Simulation summary

Calculations on the recoil ejection of Ru from the surface of Ru(0001), with a full layer of H in fcc hollows (Ru given 8.639 eV along the outward surface normal, 9 Ru-Ru and 3 Ru-H bonds to the rest of the surface, Δz = 1.04 Å below the highest atom, 1.01 nm² cell, 0 K, single run) with r2SCAN molecular dynamics yield a restoring force on Ru at 139.39 fs of 0.91 eV/Å and a restoring force on Ru at 185.59 fs of 0.29 eV/Å.